DFT results

Crystal, Space group, Functional, avg. NN distance at the Rb site (12 neighbors) [Å]
Rb2HfCl4Br2, No. 12, HSE06, 3.733